Computed values

the gas-phase reaction YCp2(OH) → YCp2 + OH was studied in CCSD(T)//PBE0-D3(BJ) (remark: not checked against measurements; the program warned about an electronic state), where its BDE at 298 K equals 530.4 kJ mol⁻¹.
Within PBE0-D3(BJ), the gas-phase reaction Mg(OSiMe3)2 → Mg(OSiMe3) + OSiMe3 (remark: not checked against measurements) is found to have a BDE at 298 K of 451.0 kJ mol⁻¹ and a ΔS of reaction at T = 298 K and p = 1 bar of 173 J/(mol K).
the gas-phase reaction W(tBu)Cl5 → WCl5 + tBu was studied in PBE0-D3(BJ) (remark: spin-orbit coupling is treated only roughly), where its BDE at 298 K equals 47.4 kJ mol⁻¹ and its ΔS of reaction at T = 298 K and p = 1 bar equals 209 J/(mol K).
the gas-phase reaction GaH3(CO) → GaH3 + CO was studied in r2SCAN-D4//PBE0-D3(BJ) (remark: this method missed its lab check), where its BDE at 298 K equals 44.6 kJ mol⁻¹.
Within CCSD(T)//PBE0-D3(BJ), the gas-phase reaction SiCl(OiPr)3 → Si(OiPr)3 + Cl is found to have a BDE at 298 K of 503.9 kJ mol⁻¹.
the gas-phase reaction AlMe2(NC4H8) → AlMe2 + NC4H8 (NC4H8: pyrrolidino) was studied in PBE0-D3(BJ) (remark: not checked against measurements), where its BDE at 298 K equals 368.4 kJ mol⁻¹ and its ΔS of reaction at T = 298 K and p = 1 bar equals 175 J/(mol K).
the gas-phase reaction TiCl3I → TiCl3 + I was studied in ωB97M(2)//PBE0-D3(BJ), where its BDE at 298 K equals 240.3 kJ mol⁻¹.
the gas-phase reaction BMe2Et → BMeEt + Me was studied in r2SCAN-D4//PBE0-D3(BJ) (remark: not checked against measurements), where its BDE at 298 K equals 400.3 kJ mol⁻¹.